- homogeneous gas reaction RhCl3 + SiCl2 → Rh(SiCl3)Cl2 (bond insertion): ωB97X-D3(BJ) (remark: a ground state's spin is unsure) Rh–Cl distance in the product (broken bond) 3.64 Å, Mayer's bond order for the ruptured rhodium-chlorine bond in the reaction product 0.03, r_Rh–Si (new bond, product geometry) 2.22 Å, Mayer bond order of the new Rh-Si bond in the product 1.08, r_Si–Cl (new bond, product geometry) 2.01 Å, Mayer bond order of the new Si-Cl bond in the product 1.27
- proton-transfer transition state of the gas-phase ligand exchange RhCl(CO)2 + (CH3)2NNH2 → Rh(CH3N(CH3)NH)(CO)2 + HCl, singlet path: ωB97X-D3(BJ) distance between the Rh and Cl atoms of the bond being broken 3.51 Å, Mayer bond order of the scissile rhodium–chlorine bond 0.10, distance between the H and N atoms of the bond being broken 1.11 Å, Mayer bond order of the scissile hydrogen–nitrogen bond 0.67, r_Rh–N (forming bond) 2.05 Å, MBO(Rh···N) for the bond being formed 0.84
- RhCl(CO)2···SiHCl3 precursor complex on the gas-phase silylation pathway to Rh(SiCl3)(CO)2 + HCl, singlet: ωB97X-D3(BJ) distance between the Rh and Cl atoms whose bond is broken in the reaction 2.31 Å, MBO(Rh–Cl) for the bond broken during the reaction 0.69, distance between the H and Si atoms whose bond is broken in the reaction 1.46 Å, MBO(H–Si) for the bond broken during the reaction 0.95, d(Rh–Si) for the bond formed by the reaction 3.53 Å, rhodium-silicon bond order from Mayer analysis for the bond that the reaction forms 0.00
- reaction of RhH(CO)4 with HCl to form RhCl(CO)4 and H2 in the gas phase: ωB97X-D3(BJ) distance between the newly bonded Rh and Cl atoms in the first product 2.36 Å, Rh–Cl Mayer bond order in the first product (new bond) 0.90, Hirshfeld charge of Rh in the first product 0.23 e, H–H bond distance (new bond, second product) 0.76 Å, MBO of the newly formed H–H bond in the second product 1.00
- gaseous RhCl(PF3)⁺, doublet, cation of: chloro(trifluorophosphine)rhodium: ωB97X-D3(BJ) distance between the rhodium and chlorine atoms 2.194 Å, distance between the rhodium and phosphorus atoms 2.160 Å, Cl–Rh–P valence angle 82 degrees
- intermediate on the gas-phase potential energy surface for RhCl(PF3)2 + SiH2Cl2 → Rh(SiHCl2)(PF3)2 + HCl, singlet, whose only reacting bonds are the old Rh-Cl and the new Rh-Si: ωB97X-D3(BJ) distance between the Rh and Cl atoms whose bond is broken in the reaction 2.33 Å, MBO(Rh–Cl) for the bond broken during the reaction 0.81, distance between the H and Si atoms whose bond is broken in the reaction 2.06 Å, MBO(H–Si) for the bond broken during the reaction 0.21, d(Rh–Si) for the bond formed by the reaction 2.25 Å, rhodium-silicon bond order from Mayer analysis for the bond that the reaction forms 1.00
- pre-reactive complex for gas-phase ligand exchange between RhCl(CO)2 and AlH3 to form RhH(CO)2 and AlH2Cl, singlet: ωB97X-D3(BJ) distance between the Rh and Cl atoms whose bond is broken in the reaction 2.32 Å, MBO(Rh–Cl) for the bond broken during the reaction 0.92, distance between the Al and H atoms whose bond is broken in the reaction 1.91 Å, MBO(Al–H) for the bond broken during the reaction 0.33, d(Rh–H) for the bond formed by the reaction 1.63 Å, rhodium-hydrogen bond order from Mayer analysis for the bond that the reaction forms 0.63
- TS(RhCl(PF3)2 + Si2H6 → Rh(SiH3)(PF3)2 + SiH3Cl, gas-phase silylation), singlet path, step 1 of 2: ωB97X-D3(BJ) distance between the Rh and Cl atoms whose bond is broken in the reaction 2.34 Å, MBO(Rh–Cl) for the bond broken during the reaction 0.79, breaking Si–Si bond length 2.43 Å, MBO(Si–Si), bond broken by the reaction 0.70, d(Rh–Si) for the bond formed by the reaction 2.59 Å, rhodium-silicon bond order from Mayer analysis for the bond that the reaction forms 0.44
- gaseous RhCl2(NH2)⁺, doublet, cation of: amidodichlororhodium: ωB97X-D3(BJ) center-to-ligand Rh-Cl separation 2.112 Å, distance between the rhodium and nitrogen atoms 1.761 Å, bond angle ∠(Cl–Rh–Cl) 132 degrees, Cl–Rh–N valence angle 114 degrees
- H + RhCl(CO)2 → HCl + Rh(CO)2 (abstraction, gas phase): ωB97X-D3(BJ) r(Rh–Cl) of the reacting bond in the first reactant 2.24 Å, Mayer bond index for the Rh-Cl bond that reacts in the first reactant 0.84, Hirshfeld atomic charge on rhodium in reactant 1 0.27 e
- gas-phase formation of Rh(SiHCl2)(PF3)2 and HCl from RhCl(PF3)2 and SiH2Cl2 by silylation: ωB97X-D3(BJ) r(Rh–Cl) of the reacting bond in the first reactant 2.26 Å, Mayer bond index for the Rh-Cl bond that reacts in the first reactant 0.86, Hirshfeld atomic charge on rhodium in reactant 1 0.13 e, reacting H-Si bond distance in reactant 2 1.47 Å, Mayer bond index for the H-Si bond that reacts in the second reactant 0.94
- exit-channel complex of the protolysis RhCl3(g) + HI(g) → RhCl2I(g) + HCl(g), singlet: ωB97X-D3(BJ) distance between the Rh and Cl atoms whose bond is broken in the reaction 2.47 Å, MBO(Rh–Cl) for the bond broken during the reaction 0.44, distance between the H and I atoms whose bond is broken in the reaction 3.87 Å, MBO(H–I) for the bond broken during the reaction 0.00, d(Rh–I) for the bond formed by the reaction 2.48 Å, rhodium-iodine bond order from Mayer analysis for the bond that the reaction forms 1.16
- the product complex of the gas-phase ligand exchange RhCl(CO)2 + Zn(C2H5)2 → Rh(C2H5)(CO)2 + Zn(C2H5)Cl, singlet: ωB97X-D3(BJ) distance between the Rh and Cl atoms whose bond is broken in the reaction 2.41 Å, MBO(Rh–Cl) for the bond broken during the reaction 0.47, distance between the Zn and C atoms whose bond is broken in the reaction 2.53 Å, MBO(Zn–C) for the bond broken during the reaction 0.20, d(Rh–C) for the bond formed by the reaction 2.12 Å, rhodium-carbon bond order from Mayer analysis for the bond that the reaction forms 0.69
- ligand-exchange intermediate for RhCl3(g) + BH3(g) → RhHCl2(g) + BH2Cl(g), singlet, with both the old and the new bonds: ωB97X-D3(BJ) distance between the Rh and Cl atoms whose bond is broken in the reaction 2.27 Å, MBO(Rh–Cl) for the bond broken during the reaction 0.70, distance between the B and H atoms whose bond is broken in the reaction 1.32 Å, MBO(B–H) for the bond broken during the reaction 0.66, d(Rh–H) for the bond formed by the reaction 1.80 Å, rhodium-hydrogen bond order from Mayer analysis for the bond that the reaction forms 0.29
- pre-reactive complex for gas-phase ligand exchange between RhCl(CO)2 and Al(C2H5)3 to form Rh(C2H5)(CO)2 and Al(C2H5)2Cl, singlet: ωB97X-D3(BJ) distance between the Rh and Cl atoms whose bond is broken in the reaction 2.31 Å, MBO(Rh–Cl) for the bond broken during the reaction 0.84, distance between the Al and C atoms whose bond is broken in the reaction 2.21 Å, MBO(Al–C) for the bond broken during the reaction 0.45, d(Rh–C) for the bond formed by the reaction 2.17 Å, rhodium-carbon bond order from Mayer analysis for the bond that the reaction forms 0.60
- ligand-exchange intermediate for RhCl(PF3)2(g) + AlH(CH3)2(g) → RhH(PF3)2(g) + Al(CH3)2Cl(g), singlet, with both the old and the new bonds: ωB97X-D3(BJ) distance between the Rh and Cl atoms whose bond is broken in the reaction 2.39 Å, MBO(Rh–Cl) for the bond broken during the reaction 0.52, distance between the Al and H atoms whose bond is broken in the reaction 1.80 Å, MBO(Al–H) for the bond broken during the reaction 0.35, d(Rh–H) for the bond formed by the reaction 1.68 Å, rhodium-hydrogen bond order from Mayer analysis for the bond that the reaction forms 0.52